compound & space group & system & theory & remark & total magnetic moment per atom [μB per atom] \\
\hline
NiRbBr₃ & P6₃/mmc, hexagonal & (112̄0) surface plane, 7.2 Å slab & GGA-PBEsol & not the ground state & 0.40 \\
AlCo₄B & I422, tetragonal & - & vdW-DF & - & 0.68 \\